crystal	system	method	remark	core-level Zn 2p3/2 binding-energy shift (relative to the substrate's own line) [eV]
clean amorphous InGaZnO$_4$ surface	surface Zn atom (bonded to 3 O, and to Cl of the adsorbate; 1.6 Å below the adsorbate-free surface's top heavy atom; one of 2 alike) beside reacted MoO2Cl2 (split into ClMoO2 (on Ga and O) and Cl (on Zn)), adsorbed at a surface density of 0.86 × 10¹⁴ per cm²	HSE06 ΔSCF on r2SCAN+rVV10 geometries	its lab check passed, but had no case like this; one small patch, and a learned potential made the glass; other products may be lower	0.21